Calculated properties

monoclinic Mg2OsRuO8 (space group No. 3) by PBEsol => mean atomic volume 10.8 Å³ per atom
Hf2Zr3Rh3 (space group Immm) by HSE06 => average DOS within approximately ±0.2 eV of the Fermi level 0.674 states/eV per atom
cubic Sc2IrAl (space group No. 225), neutral vacancy on the Ir sublattice, 32-atom cell by HSE03 => average DOS within approximately ±0.4 eV of the Fermi level 0.373 states/eV per atom
V2MoAu, film with its surfaces parallel to the (100) planes, about 9 Å thick (on the ordered crystal's own axes), with Cu for the outermost Au by PBEsol => average DOS within approximately ±0.2 eV of the Fermi level 0.878 states/eV per atom, DOS spin polarization near E_F 11.85 %, max. atomic spin moment m_s 1.837 μB
SrMnZrN3 (space group P21/m), (010) surface, 9.9 Å film by MACE-MPA-0 (machine-learned potential) => specific surface energy 1.25 J/m2
hexagonal Ir3Rh (space group No. 194), (0001) slab, 4.4 Å film by r2SCAN+rVV10 => average DOS within approximately ±0.2 eV of the Fermi level 1.413 states/eV per atom
monoclinic Mg2RhAl4Ge2 (space group No. 12), neutral vacancy on the Ge sublattice, 36-atom cell, from the pure elements by PBEsol => E_f 1.66 eV
orthorhombic ZrSnS4 (space group No. 31), 2D sheet, 2 layers by r2SCAN+rVV10 => electron affinity 6.28 eV
Ni3In2Se2 (space group R-3m), Te substituting for Se, 1 in 8 by r2SCAN => cell length a 5.427 Å, c-axis lattice parameter 14.33 Å, mean dopant–neighbour distance over the 3 closest atoms 2.422 Å, change in average atomic volume 1.483 %
orthorhombic Fr2Se3 (space group No. 36), (110) slab, 19.5 Å film by HISS => calculated smallest valence-to-conduction band gap at the same k-point 2.269 eV
monoclinic ordered Sn0.25Ge0.75C (space group No. 8) by PBEsol (remark: doubtful: it relaxed to a cell whose proportions differ from the given one's by over 8%) => mean atomic volume 17.7 Å³ per atom
HfMoGa6 (space group P4/mmm) by WC => average DOS within approximately ±0.4 eV of the Fermi level 0.421 states/eV per atom
trigonal In2Ga4PSb5 (space group No. 156) by vdW-DF3-opt2 => calculated gap between the highest occupied and lowest unoccupied levels 0.000 eV
SnSi5N8 (space group Pm), neutral N vacancy (site 4 of 8), 28-atom cell by PBEsol (remark: doubtful: the moment doesn't fit the electron count, so bands are partly filled on this k-mesh) => total spin moment per cell 0.501 μB, max. atomic spin moment m_s 0.107 μB
orthorhombic CuIrGeS4 (space group No. 74), Si incorporated on the Ge sublattice, 1 in 4 by r2SCAN => cell length a 6.952 Å, length of lattice vector b 7.098 Å, c-axis lattice parameter 9.760 Å, mean dopant–neighbour distance over the 6 closest atoms 2.339 Å, change in average atomic volume -1.125 %
thortveitite (Sc2Si2O7), Fe incorporated on the Sc sublattice, 1 in 8 by HSE06 => calculated largest gap near E_F 4.198 eV, calculated gap between the highest occupied and lowest unoccupied levels 4.198 eV, total spin moment per cell 5 μB, max. atomic spin moment m_s 4.229 μB
trigonal SiC (space group No. 156) by LMBJ => calculated largest gap near E_F 2.685 eV, calculated gap between the highest occupied and lowest unoccupied levels 2.685 eV [measured: SiC (6H, P63mc): band gap 3.02 eV]
tetragonal Mg3AgCu2 (space group No. 123), (110) slab, 4.4 Å film by HSE06 => E_vac − E_F 3.71 eV
sudovikovite (PtSe2), Bi incorporated on the Pt sublattice, 1 in 9 by LDA => average DOS within approximately ±0.4 eV of the Fermi level 0.233 states/eV per atom
ScAlO3 perovskite (space group No. 62), Sn incorporated on the Sc sublattice, 1 in 8 by r2SCAN+rVV10 => total spin moment per cell 1 μB, max. atomic spin moment m_s 0.223 μB
Ga3Al4As7 (space group I-4m2), Hg substituting for Ga (site 1 of 2), 1 in 6 by r2SCAN+rVV10+SOC => calculated largest gap near E_F 1.162 eV, calculated gap between the highest occupied and lowest unoccupied levels 0.000 eV
tetragonal ordered HgGe0.5Si0.5P2 (space group No. 82) by HSE06 => B_0 79 GPa
4Hb-TaS2, Ca incorporated on the Ta sublattice (site 1 of 2), 1 in 12 by rVV10 => average DOS within approximately ±0.4 eV of the Fermi level 0.486 states/eV per atom
orthorhombic ordered PbSe0.75Te0.25 (space group No. 65) by HSE06 => calculated largest gap near E_F 0.661 eV, calculated gap between the highest occupied and lowest unoccupied levels 0.661 eV
orthorhombic In2Ga4AlSb7 (space group No. 44), neutral interstitial H, 28-atom cell by r2SCAN => calculated largest gap near E_F 0.287 eV, calculated gap between the highest occupied and lowest unoccupied levels 0.000 eV
Ga3B2P3Sb2 (space group R3m), (11-20) surface, 5.6 Å film by r2SCAN => IP 5.01 eV
KNaMg2P2 (space group P4mm), Te substituting for P (site 2 of 2), 1 in 8 by r2SCAN (remark: doubtful: the moment doesn't fit the electron count, so bands are partly filled on this k-mesh) => calculated largest gap near E_F 1.727 eV, calculated gap between the highest occupied and lowest unoccupied levels 0.000 eV
rhombohedral GaAl6As7 (space group No. 146), neutral vacancy on the Al sublattice (site 1 of 2), 56-atom cell by PBEsol (remark: doubtful: the moment doesn't fit the electron count, so bands are partly filled on this k-mesh) => total spin moment per cell 0.686 μB, max. atomic spin moment m_s 0.144 μB
monoclinic Ir (space group No. 12), neutral lattice vacancy (site 2 of 2), 27-atom cell by PBEsol => average DOS within approximately ±0.4 eV of the Fermi level 1.064 states/eV per atom
orthorhombic ordered In0.375Ga0.625P0.875As0.125 (space group No. 25), neutral In-on-P antisite defect (site 1 of 7), 32-atom cell, from the pure elements by PBEsol (remark: doubtful) => E_f 2.57 eV
monoclinic Zn3Mo2O9 (space group No. 11), H incorporated on the O sublattice (site 7 of 7), 1 in 18 by r2SCAN (remark: doubtful: two programs disagree under PBEsol) => max. atomic spin moment m_s 0.452 μB
SnGe4SiN8 (space group F-43m), neutral O interstitial, 28-atom cell, from the pure elements by PBEsol => E_f 0.41 eV